Computed values

PBEsol on HSE06 geometries predicts that the (Ga_Al–Zn_Al) defect complex in wurtzite aluminum nitride (charge +1, spin 1, about Cs symmetry, nucleus: Zn with 4 N at 1.92 to 2.15 Å, part of the defect, 2.15 Å from the atom with the most spin) (remark: the isotropic part lacks core polarization) has an isotropic ⁶⁷Zn hyperfine coupling a of -21.1 MHz and an axial ⁶⁷Zn hyperfine coupling b (A∥ = a + 2b) of -1.44 MHz. DD-PBE0 on HSE06 geometries gives the (Cu_Zn–N_O) defect complex in wurtzite zinc oxide in P6₃mc (charge -1, spin 1/2, about C3v symmetry, nucleus: Zn with 1 N at 1.92 Å and 3 O at 2.01 to 2.03 Å, 3.09 Å from the atom with the most spin, mean of 3 alike) (remark: the isotropic part lacks core polarization) an isotropic ⁶⁷Zn hyperfine coupling a of -5.29 MHz and an axial ⁶⁷Zn hyperfine coupling b (A∥ = a + 2b) of -0.84 MHz. DD-PBE0 on HSE06 geometries gives the (Mg_Ga–Zn_Ga) defect complex in monoclinic gallium oxide (charge -1, spin 1/2, on the Ga site with 4 O at a mean 1.84 Å and the Ga site with 6 O at a mean 2.00 Å, about C1 symmetry, nucleus: Zn with 4 O at 1.89 to 1.99 Å, part of the defect, 1.99 Å from the atom with the most spin) (remark: the isotropic part lacks core polarization) an isotropic ⁶⁷Zn hyperfine coupling a of -12.7 MHz and an axial ⁶⁷Zn hyperfine coupling b (A∥ = a + 2b) of -1.51 MHz. DD-PBE0 on HSE06 geometries predicts that the (Zn_Al–Hᵢ) defect complex in α-alumina (charge +2, spin 1, about C1 symmetry, nucleus: Zn with 3 O at 1.86 to 1.89 Å, part of the defect, 3.12 Å from the atom with the most spin) (remark: the isotropic part lacks core polarization) has an isotropic ⁶⁷Zn hyperfine coupling a of -0.30 MHz and an axial ⁶⁷Zn hyperfine coupling b (A∥ = a + 2b) of 0.10 MHz.